Relaxed structures from a DFT study of the reaction O-H* + Si2Cl6 → O-Si(SiCl3)Cl2* + HCl (first ligand exchange; SiCl3 = trichlorosilyl) on hydroxylated monoclinic HfO2(-111), with 2.3 terminal OH, 2.3 bridging OH and 2.3 H2O per nm²

They can include metastable forms, forms that only their symmetry keeps from distorting, and reference structures, such as a clean host or a free molecule. Many lattices were held, and may come from another functional. Learned potentials proposed many of the starting structures, and made any amorphous part.

A slab (6 Cl, 24 H, 36 Hf, 84 O and 2 Si atoms), relaxed in r2SCAN+rVV10 with the first 54 atoms held:
152
Lattice="11.8704 0 0 -4.9449 11.0328 0 0 0 30" pbc="T T F"
H 5.781 0.335 6.001
H 0.175 4.016 6.002
H 6.436 7.677 6
H 2.74 1.61 6.149
H 3.403 8.965 6.148
O 3.085 2.509 6.249
H 2.27 3.106 6.204
H 9.008 5.277 6.155
H 8.532 6.772 6.205
O 3.746 9.864 6.249
H 2.931 10.46 6.204
O -2.521 6.178 6.25
O 6.57 0.337 6.549
O 7.226 7.679 6.548
O 0.965 4.016 6.55
H 7.351 2.435 6.778
H 1.745 6.111 6.779
H -3.86 9.795 6.774
O 7.866 3.129 7.224
O 2.26 6.805 7.224
O -3.345 10.486 7.223
O 10.631 0.476 7.784
O 5.025 4.154 7.785
O -0.58 7.831 7.784
O 4.208 0.469 7.934
O -1.397 4.146 7.936
O 4.867 7.824 7.936
Hf 9.511 2.274 8.338
Hf 3.906 5.952 8.338
Hf -1.699 9.63 8.337
Hf 3.778 2.548 8.42
Hf -1.828 6.225 8.42
Hf 4.438 9.903 8.42
O 8.237 0.675 8.486
O 2.632 4.353 8.487
O -2.974 8.031 8.483
Hf 6.253 0.118 8.598
O 1.75 1.951 8.561
Hf 0.649 3.796 8.598
O 8.016 5.628 8.565
Hf 6.913 7.473 8.598
O 2.41 9.307 8.561
Hf 0.501 0.396 8.899
Hf 6.766 4.074 8.9
Hf 1.161 7.751 8.899
O 5.815 2.093 9.198
O 0.21 5.771 9.199
O 6.476 9.449 9.198
O -0.583 2.231 9.48
O 5.682 5.909 9.48
O 0.077 9.586 9.479
O 8.479 3.11 9.806
O 2.873 6.789 9.806
O -2.731 10.466 9.805
O 3.744 2.855 10.462
O -1.86 6.544 10.456
O 4.406 10.213 10.451
O 6.619 0.183 10.841
O 1.016 3.846 10.836
O 7.282 7.516 10.837
O 0.203 0.293 11.022
O 6.473 3.971 11.022
O 0.859 7.649 11.025
Hf 5.456 1.999 11.349
Hf -0.141 5.678 11.354
Hf 6.131 9.348 11.352
O -1.406 4.089 11.539
O 4.199 0.416 11.577
Hf -0.269 2.3 11.608
Hf 5.995 5.979 11.623
O 4.866 7.769 11.582
Hf 0.393 9.659 11.636
O 9.646 1.693 11.844
Hf 8.518 3.51 11.798
O 4.041 5.364 11.818
Hf 2.901 7.172 11.804
Hf -2.698 10.837 11.815
O -1.551 9.031 11.857
Hf 8.399 0.093 12.025
Hf 2.782 3.789 12.044
Hf -2.818 7.444 12.046
O 1.763 1.813 12.376
O 8.02 5.495 12.395
O 2.43 9.175 12.367
O 7.233 1.957 12.592
O 1.631 5.619 12.564
O -3.972 9.288 12.562
O 4.524 2.92 12.95
O 5.159 10.253 12.921
O -1.141 6.5 12.952
O -0.228 2.755 13.614
O 6.019 6.332 13.644
O 0.442 10.096 13.638
O 8.841 3.588 13.921
O 3.266 7.242 13.92
O -2.358 10.919 13.944
O 8.051 0.008 14.172
O 2.423 3.707 14.178
O -3.171 7.368 14.2
Hf 1.474 1.718 14.483
Hf 7.749 5.405 14.536
Hf 2.145 9.055 14.496
O 0.842 7.51 14.563
O 0.211 0.154 14.718
Hf 7.616 1.992 14.706
Hf 2.019 5.703 14.777
Hf -3.607 9.35 14.786
O 6.277 8.781 14.935
O 5.661 1.426 15.004
Hf 4.477 3.236 14.966
O 6.531 3.815 14.968
Hf -1.113 6.936 14.98
Hf 5.131 10.587 14.954
Hf -1.261 3.539 15.11
O 0.084 5.113 15.141
Hf 4.989 7.195 15.126
Hf -0.603 10.888 15.156
O 4.067 5.257 15.432
O -1.569 8.995 15.442
O 9.588 1.676 15.459
O 3.209 1.674 15.558
O -2.37 5.314 15.629
O 3.895 9.007 15.611
O 1.055 9.861 16.15
O 0.313 2.512 16.183
O 6.662 6.354 16.197
O 2.055 6.502 16.691
H 7.174 7.024 16.679
H 0.859 2.972 16.837
O -3.9 9.3 16.839
H 1.556 10.345 16.818
O 7.356 1.716 16.935
H 11.128 0.628 17.125
H 0.619 6.859 17.072
O -0.362 7.168 17.074
O 5.844 10.751 17.084
H 6.501 2.137 17.197
H -0.3 8.13 17.178
H 6.674 10.164 17.157
O 4.969 3.058 17.266
H 2.603 6.045 17.338
H 5.331 3.948 17.432
H -3.132 9.352 17.418
H 8.042 1.962 17.567
Cl 4.297 0.455 18.01
Cl 2.468 3.719 18.341
Si 4.12 2.471 18.762
Cl 7.15 4.486 19.078
Si 5.874 3.234 20.141
Cl 3.163 1.67 20.538
Cl 7.004 1.616 20.68
Cl 5.292 4.265 21.785

A slab (6 Cl, 24 H, 36 Hf, 84 O and 2 Si atoms), relaxed in r2SCAN+rVV10 with the first 54 atoms held:
152
Lattice="11.8704 0 0 -4.9449 11.0328 0 0 0 30" pbc="T T F"
H 5.781 0.335 6.001
H 0.175 4.016 6.002
H 6.436 7.677 6
H 2.74 1.61 6.149
H 3.403 8.965 6.148
O 3.085 2.509 6.249
H 2.27 3.106 6.204
H 9.008 5.277 6.155
H 8.532 6.772 6.205
O 3.746 9.864 6.249
H 2.931 10.46 6.204
O -2.521 6.178 6.25
O 6.57 0.337 6.549
O 7.226 7.679 6.548
O 0.965 4.016 6.55
H 7.351 2.435 6.778
H 1.745 6.111 6.779
H -3.86 9.795 6.774
O 7.866 3.129 7.224
O 2.26 6.805 7.224
O -3.345 10.486 7.223
O 10.631 0.476 7.784
O 5.025 4.154 7.785
O -0.58 7.831 7.784
O 4.208 0.469 7.934
O -1.397 4.146 7.936
O 4.867 7.824 7.936
Hf 9.511 2.274 8.338
Hf 3.906 5.952 8.338
Hf -1.699 9.63 8.337
Hf 3.778 2.548 8.42
Hf -1.828 6.225 8.42
Hf 4.438 9.903 8.42
O 8.237 0.675 8.486
O 2.632 4.353 8.487
O -2.974 8.031 8.483
Hf 6.253 0.118 8.598
O 1.75 1.951 8.561
Hf 0.649 3.796 8.598
O 8.016 5.628 8.565
Hf 6.913 7.473 8.598
O 2.41 9.307 8.561
Hf 0.501 0.396 8.899
Hf 6.766 4.074 8.9
Hf 1.161 7.751 8.899
O 5.815 2.093 9.198
O 0.21 5.771 9.199
O 6.476 9.449 9.198
O -0.583 2.231 9.48
O 5.682 5.909 9.48
O 0.077 9.586 9.479
O 8.479 3.11 9.806
O 2.873 6.789 9.806
O -2.731 10.466 9.805
O 3.739 2.846 10.458
O -1.867 6.527 10.459
O 4.4 10.201 10.458
O 6.617 0.163 10.836
O 1.011 3.841 10.835
O 7.277 7.519 10.836
O 0.206 0.29 11.021
O 6.471 3.969 11.022
O 0.866 7.647 11.021
Hf 5.462 1.994 11.355
Hf -0.145 5.675 11.358
Hf 6.124 9.35 11.357
O 4.206 0.413 11.606
Hf -0.266 2.293 11.612
O -1.4 4.093 11.604
Hf 6 5.972 11.615
O 4.866 7.769 11.606
Hf 0.394 9.649 11.618
O 9.643 1.685 11.811
Hf 8.508 3.487 11.808
O 4.04 5.362 11.809
Hf 2.904 7.162 11.81
O -1.566 9.041 11.81
Hf -2.701 10.838 11.812
Hf 8.393 0.099 12.037
Hf 2.785 3.779 12.036
Hf -2.819 7.457 12.041
O 1.771 1.806 12.391
O 8.034 5.487 12.394
O 2.428 9.162 12.392
O 7.232 1.935 12.57
O 1.628 5.614 12.571
O -3.977 9.291 12.573
O 4.513 2.931 12.935
O -1.093 6.611 12.937
O 5.173 10.281 12.937
O -0.249 2.641 13.619
O 6.016 6.318 13.63
O 0.407 9.991 13.634
O 8.821 3.548 13.936
O 3.225 7.22 13.94
O -2.378 10.898 13.945
O 2.43 3.676 14.179
O -3.173 7.354 14.19
O 3.093 11.028 14.184
Hf 1.475 1.706 14.517
Hf 7.741 5.382 14.523
Hf 2.14 9.055 14.519
Hf 7.594 1.968 14.785
Hf 1.988 5.644 14.795
Hf -3.614 9.326 14.803
O 0.234 0.142 14.86
O 5.604 1.413 14.895
O 6.498 3.816 14.873
O -0.004 5.095 14.882
O 0.9 7.49 14.876
O 6.269 8.771 14.903
Hf 4.465 3.222 14.964
Hf -1.136 6.903 14.974
Hf 5.13 10.581 14.972
Hf -1.278 3.507 15.082
Hf 4.991 7.181 15.097
Hf -0.613 10.858 15.109
O 9.633 1.626 15.466
O 4.028 5.296 15.475
O -1.571 8.976 15.482
O 3.219 1.633 15.623
O 9.485 5.301 15.629
O 3.885 8.978 15.629
O 0.381 2.681 16.173
O 6.648 6.336 16.191
O 1.07 10.01 16.179
H 0.893 3.414 16.569
H 7.162 7.034 16.639
H 1.587 10.718 16.607
O 7.259 1.702 16.832
O 1.64 5.319 16.833
O -3.942 9.086 16.849
O 5.808 10.6 17.148
H 5.996 2.603 17.161
O 5.167 3.205 17.158
H 5.515 4.107 17.244
H 0.343 6.267 17.191
O -0.459 6.883 17.153
H 6.624 10.002 17.193
H 11.097 0.465 17.268
H -0.098 7.771 17.289
H 8.041 1.721 17.393
H 2.421 5.287 17.397
H -3.152 9.096 17.4
Cl 4.56 0.343 18.601
Cl 1.922 2.366 18.859
Cl 4.337 5.301 19.4
Si 3.613 1.728 19.769
Cl 6.914 3.257 19.974
Si 4.94 3.588 20.341
Cl 3.115 0.773 21.498
Cl 4.712 3.91 22.338

A slab (6 Cl, 24 H, 36 Hf, 84 O and 2 Si atoms), relaxed in r2SCAN+rVV10 with the first 54 atoms held:
152
Lattice="11.8704 0 0 -4.9449 11.0328 0 0 0 30" pbc="T T F"
H 5.781 0.335 6.001
H 0.175 4.016 6.002
H 6.436 7.677 6
H 2.74 1.61 6.149
H 3.403 8.965 6.148
O 3.085 2.509 6.249
H 2.27 3.106 6.204
H 9.008 5.277 6.155
H 8.532 6.772 6.204
O 3.746 9.864 6.249
H 2.931 10.46 6.204
O -2.521 6.178 6.25
O 6.57 0.337 6.549
O 7.226 7.679 6.548
O 0.965 4.016 6.55
H 7.351 2.435 6.778
H 1.745 6.111 6.779
H -3.86 9.795 6.774
O 7.866 3.129 7.224
O 2.26 6.805 7.224
O -3.345 10.486 7.223
O 10.631 0.476 7.784
O 5.025 4.154 7.785
O -0.58 7.831 7.784
O 4.208 0.469 7.934
O -1.397 4.146 7.936
O 4.867 7.824 7.936
Hf 9.511 2.274 8.338
Hf 3.906 5.952 8.338
Hf -1.699 9.63 8.337
Hf 3.778 2.548 8.42
Hf -1.828 6.225 8.42
Hf 4.438 9.903 8.42
O 8.237 0.675 8.486
O 2.632 4.353 8.487
O -2.974 8.031 8.483
Hf 6.253 0.118 8.598
O 1.75 1.951 8.561
Hf 0.649 3.796 8.598
O 8.016 5.628 8.565
Hf 6.913 7.473 8.598
O 2.41 9.307 8.561
Hf 0.501 0.396 8.899
Hf 6.766 4.074 8.9
Hf 1.161 7.751 8.899
O 5.815 2.093 9.198
O 0.21 5.771 9.199
O 6.476 9.449 9.198
O -0.583 2.231 9.48
O 5.682 5.909 9.48
O 0.077 9.586 9.479
O 8.479 3.11 9.806
O 2.873 6.789 9.806
O -2.731 10.466 9.805
O 3.738 2.856 10.454
O -1.871 6.513 10.459
O 4.397 10.183 10.453
O 6.613 0.158 10.835
O 1.01 3.846 10.835
O 7.277 7.519 10.848
O 0.204 0.284 11.021
O 6.471 3.983 11.024
O 0.861 7.643 11.018
Hf 6.124 9.343 11.341
Hf 5.458 2.004 11.355
Hf -0.138 5.672 11.356
O 4.204 0.414 11.591
Hf -0.267 2.295 11.604
O -1.401 4.092 11.604
O 4.872 7.763 11.622
Hf 0.386 9.642 11.609
Hf 5.997 5.983 11.674
O 9.643 1.678 11.805
Hf 8.505 3.49 11.805
O 4.052 5.366 11.84
Hf 2.91 7.16 11.821
O -1.582 9.039 11.796
Hf -2.697 10.85 11.799
Hf 8.382 0.102 12.017
Hf 2.788 3.779 12.039
Hf -2.813 7.443 12.04
O 1.769 1.813 12.375
O 8.021 5.483 12.411
O 2.42 9.152 12.388
O 7.23 1.949 12.547
O 1.639 5.621 12.566
O -3.987 9.289 12.594
O 4.511 2.93 12.928
O -1.086 6.614 12.931
O 5.176 10.252 12.921
O -0.258 2.633 13.607
O 0.371 9.959 13.62
O 6.039 6.36 13.738
O 8.816 3.54 13.933
O -2.388 10.897 13.91
O 3.244 7.214 13.984
O 8.027 0.024 14.123
O 2.429 3.666 14.174
O -3.183 7.349 14.183
Hf 1.47 1.704 14.503
Hf 7.743 5.364 14.534
Hf 2.111 9.065 14.507
Hf -3.611 9.333 14.718
O 0.204 0.144 14.794
O 5.599 1.388 14.836
Hf 7.58 1.96 14.769
O 0.025 5.071 14.846
Hf 2.008 5.634 14.8
O 6.501 3.793 14.89
O 0.903 7.481 14.906
Hf 5.132 10.625 14.91
Hf 4.466 3.216 14.976
Hf -1.111 6.911 14.968
Hf -1.262 3.51 15.071
O 6.338 8.768 15.135
Hf -0.627 10.856 15.098
Hf 4.957 7.209 15.255
O 9.628 1.621 15.461
O 4.045 5.262 15.47
O -1.633 8.957 15.458
O 3.882 9.07 15.498
O 3.202 1.597 15.581
O -2.353 5.308 15.568
O 1.055 10.046 16.15
O 0.389 2.667 16.163
O 6.76 6.179 16.387
H 0.919 3.36 16.6
H 1.57 10.748 16.592
O 7.251 1.585 16.812
O 1.68 5.346 16.84
O -3.596 9.991 16.871
H 5.919 2.335 17.113
O 5.024 2.823 17.089
H 0.393 6.163 17.147
O -0.499 6.665 17.125
H -4.454 10.277 17.24
O 5.548 10.537 17.199
H 7.981 1.801 17.4
H 2.455 5.474 17.399
H -3.064 9.542 17.548
H -1.135 6.134 17.624
H 5.159 9.696 17.55
H 10.116 0.251 17.678
H 5.092 3.562 17.714
Cl 4.653 7.631 17.816
Si 6.888 6.023 17.987
Cl 8.529 4.697 18.304
Cl 5.51 4.952 19.145
Cl -2.261 8.17 19.117
Si 7.691 7.571 19.591
Cl 6.685 9.312 19.979
Cl 7.808 6.572 21.361

A slab (6 Cl, 24 H, 36 Hf, 84 O and 2 Si atoms), relaxed in r2SCAN+rVV10 with the first 54 atoms held:
152
Lattice="11.8704 0 0 -4.9449 11.0328 0 0 0 30" pbc="T T F"
H 5.781 0.335 6.001
H 0.175 4.016 6.002
H 6.436 7.677 6
H 2.74 1.61 6.149
H 3.403 8.965 6.148
O 3.085 2.509 6.249
H 2.27 3.106 6.204
H 9.008 5.277 6.155
H 8.532 6.772 6.204
O 3.746 9.864 6.249
H 2.931 10.46 6.204
O -2.521 6.178 6.25
O 6.57 0.337 6.549
O 7.226 7.679 6.548
O 0.965 4.016 6.55
H 7.351 2.435 6.778
H 1.745 6.111 6.779
H -3.86 9.795 6.774
O 7.866 3.129 7.224
O 2.26 6.805 7.224
O -3.345 10.486 7.223
O 10.631 0.476 7.784
O 5.025 4.154 7.785
O -0.58 7.831 7.784
O 4.208 0.469 7.934
O -1.397 4.146 7.936
O 4.867 7.824 7.936
Hf 9.511 2.274 8.338
Hf 3.906 5.952 8.338
Hf -1.699 9.63 8.337
Hf 3.778 2.548 8.42
Hf -1.828 6.225 8.42
Hf 4.438 9.903 8.42
O 8.237 0.675 8.486
O 2.632 4.353 8.487
O -2.974 8.031 8.483
Hf 6.253 0.118 8.598
O 1.75 1.951 8.561
Hf 0.649 3.796 8.598
O 8.016 5.628 8.565
Hf 6.913 7.473 8.598
O 2.41 9.307 8.561
Hf 0.501 0.396 8.899
Hf 6.766 4.074 8.9
Hf 1.161 7.751 8.899
O 5.815 2.093 9.198
O 0.21 5.771 9.199
O 6.476 9.449 9.198
O -0.583 2.231 9.48
O 5.682 5.909 9.48
O 0.077 9.586 9.479
O 8.479 3.11 9.806
O 2.873 6.789 9.806
O -2.731 10.466 9.805
O 3.736 2.85 10.453
O -1.873 6.51 10.461
O 4.398 10.181 10.453
O 6.612 0.158 10.834
O 1.008 3.844 10.834
O 7.277 7.521 10.851
O 0.204 0.283 11.02
O 6.471 3.983 11.023
O 0.86 7.641 11.017
Hf 6.124 9.343 11.343
Hf 5.459 2.002 11.353
Hf -0.139 5.672 11.356
O 4.205 0.413 11.599
Hf -0.268 2.292 11.608
O -1.399 4.091 11.615
O 4.873 7.763 11.625
Hf 0.386 9.639 11.605
Hf 5.997 5.982 11.677
O 9.642 1.678 11.802
Hf 8.504 3.491 11.805
O 4.05 5.364 11.835
Hf 2.912 7.158 11.821
O -1.585 9.039 11.793
Hf -2.698 10.85 11.8
Hf 8.383 0.101 12.016
Hf 2.785 3.777 12.036
Hf -2.814 7.442 12.044
O 1.765 1.811 12.378
O 8.02 5.481 12.414
O 2.42 9.152 12.383
O 7.231 1.951 12.544
O 1.639 5.617 12.564
O -3.985 9.294 12.599
O 4.512 2.937 12.921
O -1.084 6.619 12.93
O 5.181 10.259 12.922
O -0.266 2.613 13.616
O 0.365 9.933 13.616
O 6.037 6.35 13.739
O 8.805 3.536 13.938
O -2.389 10.909 13.918
O 3.238 7.216 13.98
O 8.023 0.021 14.117
O 2.423 3.651 14.17
O -3.187 7.346 14.186
Hf 1.469 1.705 14.514
Hf 7.735 5.362 14.543
Hf 2.11 9.056 14.501
Hf -3.614 9.33 14.725
O 0.207 0.142 14.816
O 5.59 1.372 14.79
Hf 7.573 1.952 14.763
O 0.019 5.062 14.833
Hf 2.005 5.629 14.792
O 6.495 3.781 14.918
O 0.904 7.471 14.914
Hf 5.131 10.625 14.914
Hf 4.469 3.222 14.962
Hf -1.111 6.905 14.969
Hf -1.269 3.506 15.074
O 6.338 8.76 15.132
Hf -0.624 10.846 15.084
Hf 4.951 7.206 15.263
O 4.037 5.258 15.431
O 9.615 1.615 15.466
O -1.634 8.954 15.455
O 3.883 9.074 15.48
O 3.203 1.602 15.63
O -2.355 5.309 15.568
O 1.052 10.046 16.146
O 0.387 2.676 16.168
O 6.741 6.154 16.387
H 0.91 3.387 16.588
H 1.574 10.747 16.582
O 7.216 1.575 16.808
O 1.685 5.305 16.828
O -3.61 9.957 16.889
H 5.936 2.338 17.105
O 5.045 2.853 17.08
H 0.403 6.141 17.141
O -0.483 6.65 17.12
H -4.486 10.21 17.245
O 5.531 10.491 17.207
H 7.937 1.807 17.403
H 2.465 5.432 17.383
H 4.378 2.307 17.512
H 5.13 9.642 17.534
H -1.118 6.134 17.636
H -3.107 9.458 17.555
H 10.112 0.192 17.717
Cl 4.56 7.617 17.789
Si 6.857 5.89 17.979
Cl 8.484 4.548 18.257
Cl 5.448 4.902 19.096
Cl -2.304 8.086 19.092
Si 7.655 7.443 19.578
Cl 6.638 9.173 19.993
Cl 7.831 6.442 21.341

A slab (6 Cl, 24 H, 36 Hf, 84 O and 2 Si atoms), relaxed in r2SCAN+rVV10 with the first 54 atoms held:
152
Lattice="11.8704 0 0 -4.9449 11.0328 0 0 0 30" pbc="T T F"
H 5.781 0.335 6.001
H 0.175 4.016 6.002
H 6.436 7.677 6
H 2.74 1.61 6.149
H 3.403 8.965 6.148
O 3.085 2.509 6.249
H 2.27 3.106 6.204
H 9.008 5.277 6.155
H 8.532 6.772 6.204
O 3.746 9.864 6.249
H 2.931 10.46 6.204
O -2.521 6.178 6.25
O 6.57 0.337 6.549
O 7.226 7.679 6.548
O 0.965 4.016 6.55
H 7.351 2.435 6.778
H 1.745 6.111 6.779
H -3.86 9.795 6.774
O 7.866 3.129 7.224
O 2.26 6.805 7.224
O -3.345 10.486 7.223
O 10.631 0.476 7.784
O 5.025 4.154 7.785
O -0.58 7.831 7.784
O 4.208 0.469 7.934
O -1.397 4.146 7.936
O 4.867 7.824 7.936
Hf 9.511 2.274 8.338
Hf 3.906 5.952 8.338
Hf -1.699 9.63 8.337
Hf 3.778 2.548 8.42
Hf -1.828 6.225 8.42
Hf 4.438 9.903 8.42
O 8.237 0.675 8.486
O 2.632 4.353 8.487
O -2.974 8.031 8.483
Hf 6.253 0.118 8.598
O 1.75 1.951 8.561
Hf 0.649 3.796 8.598
O 8.016 5.628 8.565
Hf 6.913 7.473 8.598
O 2.41 9.307 8.561
Hf 0.501 0.396 8.899
Hf 6.766 4.074 8.9
Hf 1.161 7.751 8.899
O 5.815 2.093 9.198
O 0.21 5.771 9.199
O 6.476 9.449 9.198
O -0.583 2.231 9.48
O 5.682 5.909 9.48
O 0.077 9.586 9.479
O 8.479 3.11 9.806
O 2.873 6.789 9.806
O -2.731 10.466 9.805
O 3.741 2.853 10.453
O -1.873 6.517 10.459
O 4.398 10.188 10.457
O 6.617 0.16 10.836
O 1.01 3.843 10.828
O 7.276 7.529 10.853
O 0.205 0.283 11.023
O 6.471 3.982 11.025
O 0.857 7.641 11.017
Hf 5.469 1.998 11.347
Hf 6.117 9.348 11.348
Hf -0.142 5.671 11.354
O 4.205 0.417 11.588
Hf -0.268 2.294 11.602
O -1.404 4.092 11.601
O 4.87 7.761 11.622
Hf 0.387 9.641 11.603
Hf 5.997 5.987 11.676
O 9.644 1.681 11.816
Hf 8.502 3.491 11.808
O 4.053 5.359 11.836
Hf 2.91 7.153 11.822
O -1.584 9.041 11.803
Hf -2.695 10.851 11.8
Hf 8.386 0.102 12.035
Hf 2.783 3.777 12.03
Hf -2.816 7.443 12.045
O 1.777 1.81 12.37
O 8.016 5.49 12.408
O 2.417 9.149 12.379
O 7.228 1.948 12.559
O 1.635 5.61 12.557
O -3.989 9.298 12.614
O 4.526 2.934 12.922
O -1.092 6.61 12.929
O 5.174 10.244 12.935
O -0.22 2.665 13.592
O 0.369 9.967 13.611
O 6.044 6.36 13.746
O 8.788 3.572 13.932
O -2.383 10.92 13.921
O 3.238 7.192 13.969
O 8.009 0.008 14.136
O 2.438 3.657 14.166
O -3.186 7.352 14.191
Hf 1.473 1.714 14.505
Hf 7.745 5.369 14.544
Hf 2.115 9.052 14.491
Hf -3.613 9.341 14.727
O 0.204 0.153 14.825
Hf 7.597 1.954 14.799
O 0.031 5.079 14.847
Hf 2.011 5.631 14.793
O 5.597 1.395 14.876
Hf 4.486 3.224 14.939
O 0.899 7.48 14.89
Hf 5.132 10.628 14.943
Hf -1.263 3.516 15.05
O 6.511 3.783 15.007
Hf -1.108 6.91 14.968
Hf -0.617 10.846 15.093
O 6.362 8.785 15.241
O 9.679 1.636 15.294
Hf 4.953 7.204 15.276
O 4.06 5.248 15.429
O 3.892 9.024 15.447
O -1.632 8.958 15.457
O 3.204 1.612 15.631
O -2.348 5.31 15.569
O 1.068 10.038 16.142
O 0.393 2.686 16.156
O 6.789 6.194 16.397
H 1.63 10.751 16.512
H 0.904 3.398 16.583
O 7.554 1.407 16.804
O 1.698 5.376 16.837
O -3.463 10.137 16.862
H 0.39 6.199 17.149
O -0.498 6.702 17.128
O 4.758 2.866 17.19
O 4.807 10.837 17.199
H 9.009 0.464 17.27
H 6.788 1.702 17.311
H -4.254 10.495 17.293
H 3.931 2.408 17.405
H 2.469 5.586 17.381
H -2.953 9.633 17.522
H 4.482 9.988 17.546
H -1.133 6.185 17.644
H 4.902 3.605 17.814
Cl 4.451 7.464 17.786
Si 6.97 6.065 17.989
Cl 8.706 4.939 18.391
Cl 5.683 4.886 19.152
Cl -2.344 8.309 19.182
Si 7.542 7.795 19.496
Cl 6.547 9.579 19.533
Cl 7.433 7.007 21.367

A slab (6 Cl, 24 H, 36 Hf, 84 O and 2 Si atoms), relaxed in r2SCAN+rVV10 with the first 54 atoms held:
152
Lattice="11.8704 0 0 -4.9449 11.0328 0 0 0 30" pbc="T T F"
H 5.781 0.335 6.001
H 0.175 4.016 6.002
H 6.436 7.677 6
H 2.74 1.61 6.149
H 3.403 8.965 6.148
O 3.085 2.509 6.249
H 2.27 3.106 6.204
H 9.008 5.277 6.155
O -2.521 6.178 6.25
H 8.532 6.772 6.204
O 3.746 9.864 6.249
H 2.93 10.46 6.204
O 6.57 0.337 6.549
O 7.226 7.679 6.548
O 0.964 4.016 6.55
H 7.351 2.435 6.778
H 1.745 6.111 6.779
H -3.86 9.795 6.774
O 7.866 3.129 7.224
O 2.26 6.805 7.224
O -3.345 10.486 7.223
O 10.631 0.476 7.784
O 5.026 4.154 7.785
O -0.58 7.831 7.784
O 4.208 0.469 7.934
O -1.398 4.146 7.936
O 4.867 7.824 7.936
Hf 9.511 2.274 8.338
Hf 3.906 5.952 8.338
Hf -1.699 9.63 8.337
Hf 3.778 2.548 8.42
Hf -1.828 6.225 8.42
Hf 4.438 9.903 8.42
O 8.237 0.675 8.486
O 2.632 4.353 8.487
O -2.974 8.031 8.483
Hf 6.253 0.118 8.598
O 1.75 1.951 8.561
Hf 0.649 3.796 8.598
O 8.016 5.628 8.565
Hf 6.913 7.473 8.598
O 2.41 9.307 8.561
Hf 0.501 0.396 8.9
Hf 6.766 4.074 8.9
Hf 1.161 7.751 8.899
O 5.815 2.093 9.198
O 0.21 5.771 9.199
O 6.476 9.449 9.198
O -0.583 2.231 9.48
O 5.682 5.909 9.48
O 0.077 9.586 9.479
O 8.479 3.11 9.806
O 2.873 6.789 9.806
O -2.731 10.466 9.805
O 3.74 2.848 10.458
O -1.867 6.526 10.458
O 4.4 10.202 10.458
O 6.616 0.164 10.837
O 1.012 3.842 10.836
O 7.277 7.519 10.837
O 0.206 0.29 11.022
O 6.471 3.968 11.022
O 0.865 7.647 11.021
Hf 5.461 1.995 11.357
Hf -0.144 5.674 11.356
Hf 6.123 9.35 11.357
O 4.205 0.414 11.603
Hf -0.266 2.294 11.611
O -1.401 4.092 11.602
Hf 6 5.971 11.615
O 4.866 7.769 11.605
Hf 0.394 9.65 11.619
O 9.644 1.685 11.812
Hf 8.508 3.485 11.809
O 4.04 5.363 11.811
Hf 2.903 7.163 11.809
O -1.566 9.039 11.814
Hf -2.7 10.839 11.811
Hf 8.392 0.1 12.038
Hf 2.786 3.779 12.037
Hf -2.819 7.455 12.04
O 1.769 1.807 12.39
O 8.033 5.485 12.393
O 2.429 9.163 12.389
O 7.231 1.935 12.574
O 1.626 5.614 12.569
O -3.977 9.291 12.573
O 4.513 2.928 12.938
O -1.096 6.602 12.937
O 5.172 10.282 12.937
O -0.249 2.645 13.622
O 6.016 6.316 13.629
O 0.409 10.002 13.633
O 8.825 3.545 13.938
O 3.227 7.219 13.938
O -2.376 10.9 13.944
O 2.43 3.681 14.18
O -3.175 7.352 14.188
O 3.095 11.031 14.185
Hf 1.475 1.706 14.514
Hf 7.742 5.381 14.522
Hf 2.14 9.058 14.515
Hf 7.593 1.967 14.795
Hf 1.987 5.647 14.792
Hf -3.614 9.325 14.797
O 0.235 0.141 14.857
O 5.606 1.414 14.911
O 6.501 3.816 14.868
O 0 5.092 14.902
O 0.895 7.492 14.854
O 6.268 8.77 14.901
Hf 4.468 3.228 14.97
Hf -1.137 6.903 14.972
Hf 5.13 10.579 14.972
Hf -1.278 3.505 15.088
Hf 4.991 7.181 15.095
Hf -0.616 10.861 15.113
O 9.633 1.625 15.473
O 4.028 5.3 15.482
O -1.574 8.972 15.471
O 3.217 1.64 15.615
O 9.485 5.301 15.632
O 3.884 8.977 15.629
O 0.379 2.663 16.18
O 6.651 6.34 16.192
O 1.074 9.995 16.171
H 0.893 3.383 16.593
H 7.167 7.046 16.624
H 1.58 10.692 16.628
O 7.267 1.704 16.847
O 1.659 5.376 16.843
O -3.95 9.077 16.845
O -0.449 6.922 17.149
O 5.816 10.599 17.148
H 5.986 2.609 17.176
O 5.156 3.199 17.154
H 0.359 6.315 17.191
H 6.632 9.995 17.182
H 11.113 0.463 17.258
H 5.485 4.098 17.3
H -0.091 7.816 17.255
H 8.058 1.713 17.395
H 2.459 5.381 17.378
H -3.168 9.104 17.406
Cl -1.048 10.808 18.27
Cl 2.278 2.677 18.873
Si 3.403 1.201 19.671
Cl -4.434 10.33 20.278
Cl 5.111 1.939 20.475
Si 2.125 0.066 21.248
Cl -1.732 9.591 22.068
Cl 1.514 1.344 22.705
